First-principles data

Crystal & Symmetry & System & Method & Remark & Result \\
\hline
ScAl$_3$O$_6$ & No. 61 & - & r2SCAN meta-GGA & - & density ρ 3.49 g cm⁻³; ΔE vs. competing phases 55 meV/atom; atomisation energy per atom 6.58 eV atom⁻¹ \\
AgBI4 & I-4 & - & HSE06 hybrid DFT & - & theoretical smallest valence-to-conduction band separation at the same k-point 4.12 eV \\
NdScTe3 & Cmcm & no spin & r2SCAN+rVV10 & 4f levels left out & theoretical energy gap 0.00 eV \\
Pt3Hg2Se2 & R-3m & - & r2SCAN meta-GGA & - & shear modulus G 22 GPa; E 61 GPa \\
CaMgCoSnS₄ & I-4m2, tetragonal & - & r2SCAN meta-GGA & - & largest site-resolved magnetic moment 2.19 μ_B; saturation magnetisation μ_0M_s 0.00 T; Fermi-level spin polarization magnitude 0.00 %; magnetic energy difference ΔE = E$_{other}$ − E$_{FM}$ (lowest-energy other order) -36 meV per magnetic atom \\
KNa$_2$VO$_4$ & No. 121 & - & r2SCAN meta-GGA & - & density ρ 2.78 g cm⁻³; atomisation energy per atom 4.74 eV atom⁻¹ \\
Al$_6$TaV$_3$O$_{16}$ & No. 2 & - & HSE06 hybrid DFT & - & formation energy from the elements -3.02 eV atom⁻¹ \\
GaTi$_4$SbO$_{12}$ & No. 10 & - & r2SCANh & - & theoretical band gap including spin-orbit coupling 3.47 eV; density ρ 5.03 g cm⁻³; ΔE vs. competing phases 18 meV/atom \\